Calculated properties

compound	space group	case	functional	remark	result
B20 PtAl	P213	under uniaxial strain of -2.4% in the [001] direction, other dimensions fixed	SCAN	-	DOS near E_F (about ±0.2 eV) 0.175 states/eV per atom
Nb2Ni3Co	R-3m	-	r²SCAN	-	volumetric mass density 9.224 g/cm3; average distance from each atom to its closest neighbor 2.505 Å; lattice constant a 4.732 Å; c-axis length 11.72 Å; mean distance d_avg of the 6 nearest atoms from the Ni site 2.372 Å
monoclinic Al1 Co2 Ni1 Pt2	C2/m	-	EAM (force field)	-	volume per atom 12.9 Å³/atom
trigonal Al1 Cu1 O3 Zn1	P3m1	-	v2-sregTM	-	DOS near E_F (about ±0.2 eV) 0.406 states/eV per atom
hexagonal As1 Fe1 Hf1	P-62m	-	WC	not the ground state	DOS near E_F (about ±0.2 eV) 0.562 states/eV per atom; near-E_F spin polarization -23.35 %; largest local magnetic moment (spin contribution) 1.100 μ_B
trigonal Al1 Co3 Fe2	P-3m1	-	PBEsol+DMFT	-	maximum long-time d-shell magnetic moment in the paramagnetic phase 2.491 μ_B; largest instantaneous d-electron local moment 2.719 μ_B
orthorhombic Cd1 Fe1 Zn5	Ama2	-	SevenNet-l3i5 (machine-learned potential)	-	G_Hill 26.36 GPa; VRH Young's modulus 71.94 GPa; Hill-averaged Poisson ratio 0.365; isotropic aggregate V_P 4.059 km s⁻¹; speed of sound (shear waves, polycrystal) 1.873 km s⁻¹; Debye characteristic temperature from elastic data 251.3 K
monoclinic Pb3 S4 Sn1	C2/c	-1% axial strain in the [001] direction	PET-OMat-S (machine-learned potential)	-	volume per atom 26.4 Å³/atom
Al3O	P6322	-	r²SCAN	-	ΔH_f -0.59 eV/atom
tetragonal Co2 Ge3 Zr1	I4/mmm	-	GGA-PBEsol	-	ΔH_f -0.50 eV/atom
tetragonal K1 La1 O6 Sn1 Zr1	I-4	(110)-plane biaxial strain: +2%	GGA-PBEsol	doubtful	electron effective mass m* 0.67 m_0
tetragonal Mn5 Sc4 Y1	P4/mmm	-	PBEsol+DMFT	-	maximum long-time d-shell magnetic moment in the paramagnetic phase 2.865 μ_B; largest instantaneous d-electron local moment 3.174 μ_B
rhombohedral ordered In0.625Al0.375P0.5Sb0.5	R3m	-	PET-OMAD-S (machine-learned potential)	-	lowest q = 0 optical phonon frequency ν_opt (minus sign if imaginary) 21.25 cm-1
BiOF	R-3m	+4.5% shear strain between [1-100] and [0001]	PET-OMat-S+D3(BJ) (machine-learned potential)	-	strain energy 3.708 meV per atom; shear stress τ 1.717 GPa
Fe2TlTe3	Cmcm	spins up-up-down-down	HSE	-	largest local magnetic moment (spin contribution) 2.958 μ_B
Ni3Cd	I4/mmm	no spin	GGA-PBEsol	-	lattice constant a 3.669 Å; c-axis length 14.68 Å; volumetric mass density 9.696 g/cm3; average distance from each atom to its closest neighbor 2.590 Å